According to DFT-r2SCAN, W3Pb (P4/mmm) has a ρ of 16.06 g/cc, an energy relative to competing phases of 199 meV/atom, a cohesion energy of 6.48 eV/atom and a density of states at the Fermi energy of 0.45 per eV per atom.

At the DFT-r2SCAN level, the magnesium beryllium silicide Mg2Be9Si2 (I4/mcm, #140) shows a ρ of 2.23 g/cc, an energy relative to competing phases of 254 meV/atom, a cohesion energy of 3.40 eV/atom and a density of states at the Fermi energy of 0.19 per eV per atom.

According to DFT-r2SCAN, the yttrium niobium oxide YNb3O6 (C2/m, #12) has an average volume per atom of 12.9 Å3/atom.

At the DFT-r2SCAN level, the zirconium silver boride Zr3Ag2B4 (R-3m, #166) shows a bulk elastic modulus of 147 GPa.

At the DFT-r2SCAN level, intermetallic Ti6Fe7Zn5 (P-3m1, #164) (no spin) shows an average volume per atom of 13.0 Å3/atom.

According to DFT-r2SCAN, the indium aluminum nitride In4AlN5 (I-4m2, #119) has a ΔHf of -0.12 eV/atom.

At the DFT-HSE06 level, LiRb3Ge2Si2 (Pnma, #62) shows a calculated band gap of 1.87 eV.

According to r2SCAN+U, the beryllium manganese fluoride BeMn2F6 (I41/acd, #142) has a shear modulus of 34 GPa and a tensile modulus of 92 GPa.

According to DFT-r2SCAN, the barium zirconium tin oxide BaZrSnO5 (Cm, #8) has an average volume per atom of 15.0 Å3/atom.

According to DFT-r2SCAN, TcMoTaHf3Ba6O18 (P63mc, #186) has a net spin moment of 0.00 μB per atom.

According to Boltzmann equation in r2SCAN+rVV10, TlRbGe2Te3 (P213, #198) (temperature: 300) has a mean relative spectral width of the phonon modes at 300 K from Boltzmann transport theory at the r²SCAN level of 11.00 %.

At the r2SCAN+rVV10 level, Re2BrCl7 (P2/c, #13) shows an average volume per atom of 24.4 Å3/atom.

According to DFT-HSE06, the sodium iodide NaI (P63/mmc, #194) has a calculated band gap of 4.61 eV. In experiments on NaI (rock salt, Fm-3m), the band gap is 5.9 eV (mostly low-temperature values).

According to DFT-r2SCAN, the strontium molybdenum carbide SrMoC (Pmmn, #59) has a calculated band gap of 0.00 eV.

At the DFT-r2SCAN level, the (10-12) facet of intermetallic Lu2Fe9Ga (P-6m2, #187) shows a specific surface energy of 1.97 J/m2.

According to DFT-r2SCAN, NiP2O6 (C2/c) has a ρ of 3.62 g/cc, an energy relative to competing phases of -43 meV/atom and a cohesion energy of 5.27 eV/atom.